DFT results

Q: What does DFT (PBEsol) give for Pu2C3-type La2C3 (-1.5% uniaxial strain along [111]) (remark: doubtful: the cells may differ in a second way, such as a distortion that only some of them made, so their differences needn't come from the stated change)?
A: The density of states within about 0.4 eV of the Fermi level is 0.480 states/eV per atom.

Task: estimate the DFT (PBE) result for Hf2Zr3MoN6 (space group Cm) (-0.75% biaxial strain in the (100) plane).
Answer: density of states within about 0.4 eV of the Fermi level 0.363 states/eV per atom, energy relative to the unstrained cell 2.059 meV/atom and mean in-plane stress, positive in tension -3.605 GPa

Q: What does DFT (PBE) give for Hf2ZrNbO8 (space group P-4m2) (remark: doubtful: the average over energy may be far from the value at the Fermi level itself, and can even change the other way)?
A: The density of states within about 0.4 eV of the Fermi level is 0.261 states/eV per atom.

Q: What does rSCAN give for Mn2InSb (space group P-6m2)?
A: The density of states within about 0.4 eV of the Fermi level is 0.629 states/eV per atom, the spin polarisation near the Fermi level is -13.17 % and the largest spin moment on one atom is 2.858 μB.

Task: estimate the SCAN result for La2 O9 Ti3 Y1 (space group P-3m1, no. 164) (at 8 GPa).
Answer: density of states within about 0.4 eV of the Fermi level 0.385 states/eV per atom

Task: estimate the PW91 result for O8 Ta2 Ti1 V1 (space group Imm2, no. 44).
Answer: density of states within about 0.4 eV of the Fermi level 0.373 states/eV per atom, spin polarisation near the Fermi level 80.02 % and largest spin moment on one atom 1.874 μB

Task: estimate the DFT (PBEsol) result for Al1 Hf1 N3 Ti3 (space group P-6m2, no. 187) (+2% uniaxial strain along [11-20], other dimensions held).
Answer: density of states within about 0.4 eV of the Fermi level 0.301 states/eV per atom, energy relative to the unstrained cell 5.578 meV/atom and uniaxial stress, positive in tension 7.534 GPa

Task: estimate the DFT (LDA) result for As6 B5 Sc1 (space group Amm2, no. 38).
Answer: density of states within about 0.4 eV of the Fermi level 0.363 states/eV per atom